With MS0, we obtain for the (101) surface of Ti3Fe2Al [P4/mmm] (11.1 Å film) a work function φ of 3.71 eV. Calculations on a neutral tantalum antisite on the titanium site in Ti$_2$Ta$_4$Nb [P$\bar{1}$] (35-atom simulation cell, with respect to the elemental phases) with DFT-HSE06 (remark: doubtful: it includes the strain energy of another functional's geometry) yield an E$_f$ of -0.02 eV. Calculations on an oxygen substitutional on nitrogen (site 1 of 3) in Ga$_3$AlN$_3$P [Pm] (substitution level 1/12) with r2SCAN+D3(BJ) yield a substitutional energy of -0.90 eV. With DFT-PBEsol, we obtain for a neutral missing phosphorus atom (8-fold site) in Zr$_3$Pd$_4$P$_4$ [Immm] (33-atom simulation cell, with respect to the elemental phases) an E$_f$ of 2.51 eV. Calculations on HfNb$_2$CN$_2$ [I4mm] with PET-OMat-S (machine-learned potential) yield a lowest zone-center optical phonon frequency (negative if imaginary) of 119.0 cm⁻¹. With DFT-HSE06, we obtain for InGa3PSb3 [P1] a computed occupied-unoccupied gap of 0.000 eV. As measured, undoped MgSiO3 (enstatite, Pbca) has a band gap of 8.8 eV (300 K, normal-incidence specular reflectance). With DFT-HSE06, we obtain for a silver substitutional on magnesium in MgSiO$_3$ post-perovskite [Cmcm] (substitution level 1/12) a computed largest E$_g$ near the Fermi energy of 4.226 eV, a computed occupied-unoccupied gap of 1.947 eV, a total spin moment per cell of 1 μ_B and a max. atomic spin moment m$_s$ of 0.498 μ_B. With DFT-r2SCAN, we obtain for the (100) face of Rb2NaLaF6 [I4/m] (6.3-Å-thick slab) an ionization potential of 7.45 eV. Calculations on a neutral Rb-on-Cs antisite in CsRbY2Se4 [P-6m2] (32-atom cell, from the pure elements) with SCAN (remark: doubtful: it includes the strain energy of another functional's geometry) yield an E$_f$ of 0.04 eV. With r2SCAN+rVV10, we obtain for a 2D slab of Cu$_2$MoBr$_6$ [R$\bar{3}$] (layer number N = 1) a work function φ of 6.00 eV. With SG4, we obtain for Cu$_2$GeSe$_3$ [Cm] an average DOS within approximately ±0.4 eV of the Fermi level of 0.196 states/eV per atom. With r2SCAN+SOC, we obtain for a platinum substitutional on gold (next to 6 Au and 8 La) in La$_2$Au$_3$ [I4/mmm] (substitution level 1/15) an average DOS within approximately ±0.4 eV of the Fermi level of 0.566 states/eV per atom.